Relaxed structures from a DFT study of these cases:
- an O vacancy with added H and F near the interface of monoclinic HfO2(001) on amorphous SiO2
- an O vacancy near the interface of monoclinic HfO2(001) on amorphous SiO2

They can include metastable forms and reference structures, such as a clean host or a free molecule. Learned potentials proposed many of the starting structures, and made any amorphous part.

A periodic cell (FHHf50O177Si39, charge +1, net moment 1 μB), relaxed in r2SCAN:
268
Lattice="11.4649 0 0 0.1224 11.5557 0 0 0 26.6217" pbc="T T T"
O 0.531 4.088 0.034
O 10.491 1.842 0.083
O 2.887 8.654 0.076
O 7.945 8.846 0.092
O 3.453 11.332 0.076
O 1.188 6.74 0.202
O 6.164 4.173 0.293
O 2.791 2.308 0.504
O 9.654 5.306 0.516
O 0.597 9.325 0.505
O 7.454 0.258 0.625
O 5.474 7.024 0.737
Hf 5.682 11.409 0.675
Hf 3.563 6.795 0.93
Hf 10.004 9.029 0.957
Hf 0.786 2.251 1.194
Hf 7.774 4.504 1.226
Hf 9.134 0.797 1.384
Hf 4.741 3.203 1.37
Hf 2.423 10.115 1.53
Hf 0.149 5.597 1.563
O 3.633 4.915 1.741
Hf 6.842 7.997 1.657
O 1.202 0.328 1.756
O 8.319 2.698 1.794
O 5.879 9.737 1.883
O 10.649 7.369 1.987
O 5.498 1.468 2.365
O 10.152 10.707 2.393
O 0.937 3.79 2.524
O 7.772 6.181 2.451
O 3.314 8.377 2.556
O 10.83 1.771 2.718
O 8.633 8.689 2.706
O 6.319 4.043 2.82
O 1.699 6.295 2.808
O 3.888 10.991 2.754
O 3.572 2.874 3.222
O 10.357 5.141 3.225
O 8.171 0.581 3.288
O 1.277 9.762 3.265
O 5.913 7.596 3.486
Hf 0.238 0.026 3.626
Hf 7.176 2.317 3.674
Hf 2.655 4.643 3.67
Hf 9.523 6.994 3.689
Hf 4.867 9.37 3.727
Hf 4.016 1.075 4.007
Hf 10.888 3.376 4.125
Hf 1.807 7.956 4.108
Hf 8.695 10.317 4.078
Hf 6.351 5.709 4.156
O 1.972 0.818 4.383
O 6.683 10.053 4.449
O 8.882 3.087 4.477
O 4.354 5.408 4.473
O 11.259 7.597 4.54
O 5.907 1.333 5.039
O 10.581 10.571 5.035
O 1.343 3.664 5.08
O 8.252 5.952 5.105
O 3.688 8.269 5.152
O 11.176 1.491 5.308
O 4.404 10.75 5.335
O 6.634 3.808 5.399
O 2.103 6.114 5.399
O 8.976 8.41 5.352
O 3.64 2.077 5.896
O 1.406 9.002 5.913
O 8.319 11.288 5.937
O 10.535 4.398 5.95
O 5.993 6.623 6.046
Hf 1.633 1.767 6.236
Hf 8.52 4.083 6.331
Hf 10.886 8.673 6.303
Hf 6.317 10.986 6.28
Hf 3.969 6.389 6.359
Hf 9.938 0.446 6.68
Hf 5.358 2.77 6.709
Hf 0.815 5.104 6.743
Hf 3.152 9.681 6.722
Hf 7.737 7.372 6.761
O 2.182 11.476 7.012
O 8.939 2.228 7.061
O 4.429 4.567 7.141
O 6.748 9.146 7.098
O 11.357 6.904 7.192
O 10.931 10.315 7.637
O 6.266 1.074 7.673
O 1.718 3.393 7.682
O 8.614 5.689 7.755
O 4.053 7.991 7.766
O 0.155 1.339 7.896
O 4.829 10.561 7.93
O 7.061 3.658 8.046
O 2.498 5.956 8.031
O 9.388 8.241 8.003
O 8.901 0.133 8.541
O 2.071 9.351 8.515
O 4.339 2.466 8.551
O 11.227 4.773 8.57
O 6.704 7.063 8.69
Hf 1.149 11.166 8.831
Hf 7.963 1.903 8.892
Hf 5.709 8.847 8.933
Hf 3.393 4.253 8.96
Hf 10.29 6.572 9.005
Hf 4.785 0.632 9.281
Hf 0.277 2.949 9.271
Hf 9.423 9.853 9.338
Hf 7.13 5.251 9.43
Hf 2.547 7.592 9.433
O 2.777 0.32 9.633
O 9.71 2.638 9.646
O 7.432 9.591 9.725
O 5.147 4.908 9.895
O 0.577 7.143 9.886
O 11.328 10.162 10.182
O 6.667 0.882 10.297
O 2.108 3.215 10.285
O 9.008 5.49 10.378
O 4.483 7.772 10.405
O 0.517 1.046 10.499
O 5.174 10.273 10.519
O 2.886 5.654 10.64
O 7.428 3.326 10.679
O 9.729 7.981 10.691
O 4.413 1.643 11.101
O 11.355 4.026 11.129
O 2.146 8.834 11.123
O 9.017 10.976 11.15
Hf 9.396 3.742 11.392
Hf 2.376 1.261 11.472
O 6.753 6.147 11.525
Hf 4.744 5.976 11.64
Hf 7.1 10.511 11.604
Hf 0.156 8.219 11.694
Hf 10.842 11.462 11.756
Hf 6.19 2.2 11.875
Hf 3.875 9.509 11.902
Hf 1.631 4.63 12.029
F 9.775 1.835 12.173
Hf 8.421 7.088 12.342
O 2.985 11.174 12.324
O 7.549 8.806 12.376
O 5.095 3.866 12.586
O 1.482 6.865 12.604
O 11.014 9.776 12.697
O 2.595 2.91 12.811
O 7.294 0.716 12.971
O 4.024 7.76 13.018
O 9.323 4.786 13.131
O 10.463 6.958 13.092
O 5.481 10.567 13.088
O 0.581 0.672 13.175
O 3.34 5.427 13.29
O 7.646 2.987 13.44
Si 4.019 3.105 13.583
O 0.472 4.715 13.615
Si 2.747 6.917 13.617
O 4.814 1.607 13.652
H 7.994 3.854 13.743
Si 10.582 5.507 13.923
Si 8.261 1.528 14.076
Si 5.008 0.049 14.284
O 8.038 6.881 14.309
O 1.546 9.843 14.284
Si 0.759 11.299 14.492
O 3.852 11.024 15.03
O 3.749 3.459 15.092
O 2.298 7.434 15.084
O 10.728 11.007 15.099
O 6.059 0.223 15.49
O 10.407 5.36 15.523
O 8.93 9.063 15.484
Si 1.572 8.814 15.554
O 1.469 0.439 15.716
O 8.031 1.71 15.676
Si 8.168 7.635 15.722
O 11.491 8.633 15.969
Si 10.287 9.738 16.024
Si 2.857 11.144 16.289
O 6.708 7.872 16.354
Si 6.655 1.353 16.487
O 5.746 2.688 16.597
Si 4.388 3.576 16.561
O 2.399 9.629 16.7
O 4.635 5.153 16.76
O 8.95 6.844 16.928
Si 10.202 5.833 17.063
O 3.428 0.375 17.5
O 10.078 10.251 17.525
O 3.285 3.026 17.593
O 11.529 6.588 17.588
O 4.514 7.698 17.628
Si 6.029 8.281 17.753
Si 4.115 6.153 17.929
O 6.22 9.866 17.906
O 6.924 0.771 17.953
O 2.537 6.017 18.109
O 9.96 4.657 18.188
Si 2.988 1.66 18.4
O 1.424 1.528 18.732
Si 1.127 6.374 18.782
Si 6.878 10.986 18.869
O 6.635 7.624 19.119
Si 9.942 10.523 19.104
O 4.905 5.646 19.244
O 8.35 10.606 19.443
O 10.6 0.328 19.466
O 1.28 7.716 19.647
O 3.944 1.672 19.681
Si 10.659 4.353 19.657
O 0.602 5.155 19.7
Si 0.268 1.403 19.865
O 10.951 2.801 19.929
O 10.667 9.334 19.936
Si 6.105 6.392 20.024
O 5.797 11.198 20.047
O 7.337 5.402 20.293
Si 0.659 8.907 20.516
O 1.724 10.141 20.484
Si 4.725 0.746 20.748
O 9.759 4.844 20.907
O 1.026 0.992 21.257
O 5.781 1.697 21.504
Si 8.291 4.986 21.532
O 5.458 6.814 21.459
O 3.544 0.047 21.636
Si 2.075 11.252 21.633
O 5.209 4.191 21.983
O 7.729 3.559 22.122
O 0.495 8.452 22.065
Si 6.224 2.982 22.356
Si 5.025 5.701 22.555
O 8.265 6.168 22.666
O 3.532 5.831 23.094
O 1.616 10.606 23.064
Si 0.683 9.301 23.426
O 6.062 2.465 23.892
O 5.984 5.844 23.853
Si 7.386 6.603 23.976
O 10.705 9.752 23.974
O 7.126 8.173 24.237
O 10.147 0.681 24.306
O 11.223 2.986 24.396
O 1.713 4.663 24.351
Si 3.219 5.173 24.55
O 8.242 10.452 24.504
O 3.536 1.437 24.578
O 1.314 8.382 24.592
O 10.715 5.51 24.739
Si 9.78 10.768 24.798
Si 4.814 2.433 24.893
O 4.151 3.895 24.934
Si 0.328 4.357 25.043
Si 11.092 1.61 25.184
O 8.147 6.028 25.296
Si 7.261 9.416 25.283
O 1.131 1.087 25.663
O 3.451 6.225 25.698
O 5.924 10.187 25.723
Si 9.69 6.219 25.762
Si 2.765 1.104 25.965
O 10.147 7.726 26.002
Si 1.384 8.223 26.189
O 5.226 1.833 26.366
O 9.964 10.78 26.418

A periodic cell (FHHf50O177Si39, charge -1, net moment 1 μB), relaxed in r2SCAN:
268
Lattice="11.4649 0 0 0.1224 11.5557 0 0 0 26.6217" pbc="T T T"
O 0.53 4.09 0.048
O 10.49 1.846 0.1
O 2.873 8.655 0.09
O 7.933 8.839 0.103
O 3.449 11.333 0.076
O 1.169 6.74 0.203
O 6.172 4.176 0.296
O 2.783 2.309 0.511
O 9.639 5.308 0.51
O 0.582 9.324 0.517
O 7.445 0.252 0.638
Hf 5.669 11.41 0.708
O 5.449 7.019 0.765
Hf 3.537 6.791 0.967
Hf 9.992 9.025 0.982
Hf 0.781 2.243 1.219
Hf 7.773 4.495 1.247
Hf 9.125 0.789 1.408
Hf 4.744 3.205 1.386
Hf 2.414 10.113 1.55
Hf 0.138 5.592 1.584
O 3.622 4.902 1.738
Hf 6.829 7.986 1.679
O 1.195 0.323 1.762
O 8.317 2.689 1.8
O 5.87 9.728 1.885
O 10.634 7.362 1.992
O 5.488 1.456 2.358
O 10.143 10.695 2.401
O 0.927 3.783 2.536
O 7.762 6.172 2.462
O 3.306 8.37 2.563
O 10.822 1.758 2.73
O 8.622 8.679 2.717
O 3.886 10.985 2.749
O 6.308 4.027 2.82
O 1.702 6.288 2.799
O 3.571 2.87 3.229
O 10.344 5.13 3.226
O 8.166 0.573 3.299
O 1.272 9.755 3.275
O 5.911 7.593 3.502
Hf 0.226 0.02 3.655
Hf 7.164 2.309 3.696
Hf 2.639 4.632 3.694
Hf 9.509 6.986 3.715
Hf 4.857 9.364 3.747
Hf 3.997 1.066 4.027
Hf 1.796 7.945 4.133
Hf 8.684 10.307 4.107
Hf 10.878 3.365 4.155
Hf 6.339 5.695 4.18
O 1.958 0.81 4.382
O 6.67 10.055 4.442
O 8.873 3.071 4.482
O 4.341 5.406 4.459
O 11.249 7.577 4.546
O 5.893 1.324 5.033
O 10.574 10.564 5.043
O 1.336 3.651 5.086
O 8.247 5.94 5.114
O 3.676 8.262 5.153
O 11.169 1.482 5.318
O 4.389 10.742 5.332
O 6.626 3.792 5.386
O 2.088 6.095 5.399
O 8.97 8.398 5.361
O 3.623 2.05 5.899
O 1.391 8.974 5.922
O 8.305 11.272 5.948
O 10.524 4.383 5.958
O 5.981 6.583 6.054
Hf 1.615 1.753 6.274
Hf 10.872 8.637 6.341
Hf 6.297 10.966 6.304
Hf 8.504 4.062 6.358
Hf 3.95 6.366 6.379
Hf 9.928 0.43 6.716
Hf 5.346 2.754 6.724
Hf 3.14 9.665 6.747
Hf 0.804 5.08 6.785
Hf 7.725 7.348 6.795
O 2.154 11.451 7.004
O 8.953 2.224 7.076
O 4.394 4.54 7.121
O 6.715 9.11 7.062
O 11.343 6.874 7.212
O 10.915 10.282 7.642
O 6.248 1.052 7.657
O 1.688 3.362 7.688
O 8.613 5.653 7.77
O 4.036 7.961 7.756
O 0.13 1.31 7.912
O 4.814 10.535 7.921
O 7.041 3.637 8.011
O 2.482 5.926 8.032
O 9.374 8.207 8.013
O 8.899 0.118 8.547
O 4.325 2.451 8.537
O 2.059 9.323 8.516
O 11.208 4.739 8.599
O 6.705 7.04 8.685
Hf 7.938 1.897 8.924
Hf 5.687 8.813 8.937
Hf 1.136 11.144 8.857
Hf 3.368 4.223 8.977
Hf 10.261 6.529 9.064
Hf 4.778 0.627 9.312
Hf 0.203 2.917 9.346
Hf 9.4 9.835 9.359
Hf 7.135 5.21 9.467
Hf 2.538 7.568 9.47
O 2.762 0.303 9.607
O 9.666 2.572 9.738
O 7.415 9.572 9.656
O 5.129 4.894 9.862
O 0.57 7.093 9.902
O 11.315 10.128 10.191
O 6.672 0.872 10.265
O 2.068 3.196 10.275
O 9.005 5.43 10.418
O 4.477 7.753 10.385
O 0.508 0.997 10.492
O 5.16 10.25 10.502
O 7.395 3.312 10.599
O 2.876 5.614 10.646
O 9.736 7.945 10.69
O 4.392 1.63 11.083
O 2.142 8.794 11.123
O 11.292 3.907 11.215
O 8.992 10.925 11.168
Hf 2.379 1.216 11.49
O 6.744 6.098 11.515
Hf 9.254 3.608 11.579
Hf 7.043 10.443 11.592
Hf 4.744 5.887 11.668
Hf 0.171 8.226 11.702
Hf 10.824 11.447 11.77
Hf 6.224 2.163 11.946
Hf 3.925 9.445 11.932
Hf 1.585 4.58 12.017
F 9.821 1.717 12.264
Hf 8.45 7.021 12.336
O 7.56 8.722 12.302
O 3.038 11.124 12.271
O 5.072 3.89 12.567
O 1.484 6.838 12.591
O 11.052 9.782 12.725
O 2.578 2.884 12.79
O 6.755 0.479 12.906
O 4.044 7.622 12.971
O 0.69 0.647 13.107
O 9.37 4.947 13.098
O 10.518 7.061 13.134
O 5.434 10.227 13.145
O 7.785 2.959 13.152
O 3.287 5.339 13.302
O 4.852 1.681 13.639
Si 4.001 3.111 13.57
O 0.487 4.735 13.644
Si 2.745 6.843 13.6
Si 10.639 5.597 13.917
Si 5.413 0.07 14.089
O 1.683 9.82 14.215
O 8.083 6.942 14.324
Si 0.914 11.291 14.432
H 9.896 2.95 14.568
Si 8.442 3.219 14.67
O 4.187 11.219 14.981
O 3.666 3.457 15.078
O 2.359 7.406 15.069
O 10.899 11.034 15.095
O 6.379 0.26 15.409
O 10.501 5.509 15.531
Si 1.759 8.851 15.527
O 9.128 9.04 15.532
O 1.682 0.435 15.604
Si 8.241 7.68 15.729
O 8.012 2.182 15.865
Si 10.455 9.79 16.043
O 0.247 8.744 16.08
Si 3.131 11.204 16.15
O 6.786 8.003 16.342
Si 6.713 1.432 16.45
O 5.571 2.577 16.644
Si 4.282 3.53 16.55
O 2.712 9.663 16.558
O 4.591 5.1 16.771
O 8.915 6.828 16.969
Si 10.211 5.881 17.075
O 3.502 0.398 17.492
O 4.55 7.67 17.549
O 10.185 10.351 17.527
O 3.145 3.039 17.591
O 11.481 6.681 17.674
Si 6.032 8.323 17.716
O 6.988 0.798 17.917
Si 4.107 6.151 17.896
O 6.141 9.909 17.915
O 2.522 6.074 18.093
O 10.01 4.655 18.162
Si 2.959 1.638 18.372
O 1.403 1.416 18.731
Si 1.129 6.422 18.803
Si 6.878 11.03 18.817
O 6.613 7.664 19.102
Si 9.945 10.545 19.1
O 4.876 5.684 19.242
O 8.342 10.575 19.387
O 10.548 0.35 19.579
Si 10.684 4.368 19.64
O 3.897 1.705 19.678
O 0.614 5.192 19.72
O 1.32 7.742 19.696
Si 0.27 1.396 19.885
O 11.009 2.826 19.926
O 10.67 9.342 19.924
Si 6.083 6.434 20.003
O 5.826 11.272 20.027
O 7.316 5.441 20.276
Si 0.656 8.936 20.527
O 1.714 10.175 20.5
Si 4.717 0.786 20.717
O 9.742 4.845 20.871
O 1.039 1.023 21.288
O 5.443 6.849 21.45
O 5.752 1.747 21.495
Si 8.279 5.014 21.501
O 3.56 0.06 21.627
Si 2.088 11.279 21.644
O 5.185 4.228 21.983
O 7.706 3.598 22.11
O 0.483 8.489 22.079
Si 6.201 3.02 22.351
Si 5.014 5.74 22.55
O 8.267 6.2 22.636
O 3.529 5.871 23.114
O 1.638 10.623 23.079
Si 0.689 9.329 23.441
O 5.991 5.872 23.835
O 6.051 2.492 23.886
Si 7.396 6.627 23.956
O 10.714 9.786 23.988
O 7.128 8.193 24.234
O 10.129 0.701 24.328
O 11.227 2.994 24.411
O 1.717 4.67 24.36
O 8.241 10.459 24.52
O 3.527 1.456 24.584
Si 3.219 5.195 24.565
O 1.31 8.397 24.603
O 10.725 5.518 24.747
Si 9.776 10.782 24.82
Si 4.81 2.449 24.9
O 4.154 3.916 24.932
Si 0.334 4.364 25.06
Si 11.089 1.619 25.203
O 8.158 6.038 25.262
Si 7.255 9.425 25.3
O 1.126 1.082 25.662
O 3.441 6.24 25.717
O 5.918 10.194 25.732
Si 9.689 6.227 25.763
Si 2.761 1.108 25.974
O 10.14 7.735 26.003
Si 1.371 8.225 26.202
O 5.223 1.843 26.366
O 9.958 10.783 26.435

A periodic cell (FHHf50O177Si39, charge +2), relaxed in r2SCAN:
268
Lattice="11.4649 0 0 0.1224 11.5557 0 0 0 26.6217" pbc="T T T"
O 0.533 4.085 0.027
O 10.488 1.841 0.078
O 2.887 8.651 0.065
O 7.944 8.85 0.09
O 3.449 11.329 0.077
O 1.19 6.738 0.199
O 6.146 4.17 0.298
O 2.786 2.304 0.501
O 9.654 5.3 0.52
O 0.596 9.318 0.493
O 7.452 0.268 0.605
Hf 5.683 11.408 0.649
O 5.48 7.024 0.717
Hf 3.57 6.792 0.9
Hf 10.003 9.025 0.944
Hf 0.782 2.247 1.187
Hf 7.764 4.505 1.218
Hf 9.129 0.796 1.37
Hf 4.722 3.198 1.362
Hf 2.413 10.108 1.519
Hf 0.142 5.592 1.552
Hf 6.836 8.003 1.646
O 3.622 4.922 1.745
O 1.194 0.323 1.758
O 8.313 2.701 1.801
O 5.867 9.741 1.88
O 10.643 7.365 1.987
O 5.483 1.467 2.363
O 7.76 6.181 2.445
O 10.141 10.707 2.389
O 0.924 3.786 2.522
O 3.299 8.368 2.549
O 10.821 1.765 2.719
O 8.624 8.687 2.702
O 6.312 4.04 2.826
O 1.671 6.286 2.822
O 3.864 10.982 2.764
O 3.547 2.866 3.216
O 10.332 5.127 3.216
O 8.146 0.57 3.267
O 1.258 9.751 3.258
O 5.894 7.589 3.475
Hf 0.225 0.016 3.617
Hf 7.161 2.307 3.662
Hf 2.638 4.638 3.663
Hf 9.509 6.984 3.675
Hf 4.85 9.364 3.717
Hf 3.997 1.07 3.997
Hf 10.87 3.37 4.116
Hf 6.334 5.707 4.145
Hf 1.789 7.949 4.096
Hf 8.682 10.317 4.063
O 1.954 0.809 4.391
O 8.868 3.05 4.509
O 4.338 5.396 4.481
O 11.24 7.586 4.545
O 6.671 10.042 4.453
O 5.884 1.331 5.036
O 10.562 10.56 5.037
O 1.319 3.652 5.087
O 8.231 5.946 5.101
O 3.665 8.259 5.148
O 11.159 1.482 5.319
O 8.956 8.408 5.349
O 4.389 10.739 5.336
O 6.622 3.805 5.415
O 2.08 6.097 5.411
O 3.619 2.077 5.896
O 10.513 4.413 5.935
O 1.386 8.999 5.911
O 8.3 11.33 5.914
O 5.971 6.631 6.041
Hf 1.615 1.758 6.233
Hf 8.508 4.079 6.33
Hf 10.869 8.668 6.286
Hf 6.302 10.991 6.265
Hf 3.949 6.38 6.35
Hf 9.919 0.442 6.679
Hf 5.335 2.768 6.701
Hf 0.793 5.079 6.739
Hf 7.713 7.377 6.74
Hf 3.134 9.67 6.71
O 2.161 11.466 7.022
O 6.746 9.161 7.111
O 8.99 2.261 7.151
O 4.411 4.566 7.156
O 11.341 6.888 7.198
O 10.904 10.314 7.642
O 6.247 1.078 7.672
O 1.686 3.384 7.701
O 8.581 5.697 7.751
O 4.035 7.984 7.765
O 0.132 1.325 7.921
O 4.804 10.557 7.925
O 2.469 5.942 8.042
O 9.372 8.243 7.994
O 7.05 3.646 8.069
O 8.84 0.1 8.523
O 4.304 2.46 8.545
O 2.046 9.332 8.515
O 11.137 4.711 8.575
O 6.677 7.072 8.684
Hf 1.131 11.147 8.827
Hf 7.944 1.879 8.908
Hf 5.688 8.854 8.923
Hf 3.356 4.241 8.959
Hf 10.272 6.566 8.968
Hf 4.739 0.625 9.26
Hf 0.242 2.911 9.298
Hf 9.401 9.839 9.323
Hf 7.075 5.26 9.406
Hf 2.535 7.578 9.42
O 2.741 0.306 9.641
O 7.422 9.587 9.755
O 9.689 2.447 9.881
O 5.117 4.915 9.889
O 0.557 7.093 9.883
O 11.307 10.113 10.185
O 6.613 0.889 10.29
O 2.058 3.198 10.3
O 8.979 5.49 10.363
O 4.455 7.773 10.398
O 0.486 1.002 10.527
O 5.152 10.27 10.513
O 7.397 3.346 10.703
O 2.861 5.639 10.659
O 9.696 7.963 10.677
O 4.349 1.652 11.074
O 2.116 8.795 11.131
O 11.316 4.006 11.156
O 9.012 11.064 11.171
Hf 9.355 3.842 11.351
Hf 2.333 1.244 11.492
O 6.729 6.175 11.534
Hf 4.708 5.975 11.648
Hf 7.074 10.548 11.586
Hf 0.138 8.131 11.679
Hf 6.094 2.239 11.828
Hf 10.859 11.34 11.771
Hf 3.85 9.489 11.889
Hf 1.605 4.615 12.054
O 2.968 11.152 12.319
Hf 8.369 7.145 12.356
O 7.565 8.879 12.418
O 5.004 3.894 12.521
O 1.45 6.833 12.641
O 10.998 9.678 12.707
O 2.55 2.9 12.844
O 7.291 0.798 12.917
O 10.409 6.844 13.033
O 4.001 7.739 13.009
O 0.579 0.661 13.15
O 5.478 10.608 13.062
O 9.273 4.646 13.193
F 9.586 1.774 13.26
O 3.306 5.413 13.324
O 7.37 3.115 13.536
O 4.782 1.631 13.61
Si 3.984 3.135 13.584
O 0.435 4.665 13.63
Si 2.727 6.908 13.642
H 7.86 3.965 13.69
Si 10.532 5.433 13.938
Si 8.121 1.716 13.963
Si 4.998 0.083 14.263
O 8.055 6.885 14.317
O 1.554 9.875 14.291
Si 0.776 11.33 14.502
O 3.871 11.053 15.044
O 3.824 3.476 15.106
O 2.298 7.462 15.096
O 10.723 11.039 15.05
O 6.1 0.287 15.419
O 10.371 5.325 15.536
O 8.937 9.087 15.455
O 8.182 1.616 15.551
Si 1.576 8.846 15.563
O 1.484 0.474 15.718
Si 8.199 7.65 15.732
O 11.491 8.671 15.964
Si 10.286 9.775 16
Si 2.872 11.176 16.305
Si 6.771 1.365 16.419
O 6.741 7.861 16.367
O 5.924 2.746 16.508
Si 4.533 3.605 16.546
O 4.738 5.188 16.743
O 2.405 9.661 16.705
O 9.017 6.893 16.931
Si 10.235 5.841 17.075
O 3.453 0.397 17.511
O 0.141 6.558 17.536
O 10.082 10.311 17.488
O 3.469 3.037 17.602
O 4.557 7.72 17.645
Si 6.077 8.296 17.768
O 7.034 0.777 17.875
Si 4.18 6.163 17.925
O 6.308 9.881 17.882
O 2.603 6.001 18.097
O 9.979 4.691 18.219
Si 3.066 1.702 18.411
O 1.492 1.643 18.715
Si 1.186 6.37 18.756
Si 6.957 11.015 18.836
O 6.677 7.646 19.138
Si 10.006 10.566 19.078
O 4.971 5.647 19.233
O 10.699 0.356 19.413
O 8.421 10.663 19.443
O 1.322 7.725 19.602
O 3.991 1.688 19.71
Si 10.697 4.376 19.68
O 0.643 5.173 19.694
Si 0.341 1.444 19.848
O 10.99 2.822 19.946
O 10.729 9.36 19.882
Si 6.154 6.401 20.033
O 5.859 11.24 19.991
O 7.39 5.418 20.306
Si 0.709 8.916 20.482
O 1.786 10.14 20.462
Si 4.784 0.746 20.751
O 9.805 4.86 20.939
O 1.108 1 21.224
O 5.842 1.68 21.523
O 5.484 6.808 21.461
O 3.611 0.02 21.627
Si 8.331 4.993 21.553
Si 2.135 11.246 21.614
O 5.239 4.178 21.967
O 0.521 8.464 22.031
O 7.763 3.566 22.138
Si 6.26 2.981 22.364
Si 5.041 5.685 22.543
O 8.287 6.168 22.694
O 1.649 10.605 23.041
O 3.543 5.809 23.07
Si 0.705 9.305 23.399
O 6.073 2.477 23.902
O 5.988 5.823 23.851
Si 7.383 6.59 23.988
O 10.729 9.76 23.954
O 7.117 8.159 24.243
O 10.145 0.68 24.3
O 1.704 4.68 24.338
O 11.231 2.981 24.388
Si 3.217 5.168 24.529
O 8.255 10.434 24.489
O 3.538 1.428 24.572
O 1.32 8.379 24.575
O 10.701 5.499 24.738
Si 9.791 10.76 24.782
Si 4.813 2.431 24.887
O 4.135 3.886 24.933
Si 0.326 4.356 25.034
Si 11.091 1.607 25.176
O 8.131 6.02 25.321
Si 7.266 9.411 25.272
O 1.128 1.083 25.664
O 3.454 6.225 25.675
O 5.929 10.186 25.71
Si 9.682 6.209 25.762
Si 2.763 1.099 25.958
O 10.143 7.717 26
Si 1.385 8.218 26.171
O 5.218 1.83 26.363
O 9.966 10.774 26.407
